Compound  Symmetry  Case  Theory  Remark  Smallest-magnitude principal value of the ¹⁷⁷Hf hyperfine tensor [MHz]  Intermediate-magnitude principal value of the ¹⁷⁷Hf hyperfine tensor [MHz]  ¹⁷⁷Hf A-tensor eigenvalue of largest magnitude [MHz]
monoclinic HfO2  P21/c  Cu_i-Y_Hf associate, charge +1, spin 1/2, about C1 symmetry, nucleus: Hf with 7 O at 2.05 to 2.20 Å and 1 Cu at 2.55 Å, 2.55 Å from the atom with the most spin  HSE  hardly checked against measurements for such a metal; the isotropic part lacks core polarization  -5.02  -5.36  -6.11